Formula & Space group & Case & Functional & Density of states within about 0.4 eV of the Fermi energy [states/eV per atom] & Spin polarisation in the vicinity of the Fermi level [%] & Highest spin magnetic moment among all atomic sites [μB] & E(ε) − E(0) [meV/atom] & Average in-plane stress (σ$_{xx}$ + σ$_{yy}$)/2 (tensile > 0) [GPa] \\
\hline
CuGa4MnSe8 & R3m & +4.5% biaxial strain in the (0001) plane & DFT-r2SCAN & 0.193 & 69.77 & 4.144 & 36.14 & 5.556 \\